Calculated properties

Within PBEsol on HSE06 geometries, W on Al's site in wurtzite AlN [P63mc] (charge +1, spin 1, about C3v symmetry, nucleus: Al with 4 N at 1.86 to 1.92 Å, 2.96 Å from the atom with the most spin, mean of 3 alike) is found to have a quadrupole coupling eQVzz/h of ²⁷Al of 6.01 MHz and a net spin on the atom (in its Voronoi cell) of 0.019 electrons.
Within HSE06 hybrid DFT, the C_O-C_O complex in sapphire (aluminum(III) oxide) (charge +1, spin 1/2, about C1 symmetry, nucleus: Al with 5 O at 1.86 to 1.97 Å and 1 C at 2.04 Å, 2.78 Å from the atom with the most spin) (remark: the sign means little, as η is near 1) is found to have a quadrupole coupling eQVzz/h of ²⁷Al of 3.60 MHz and a field-gradient asymmetry η of 0.98.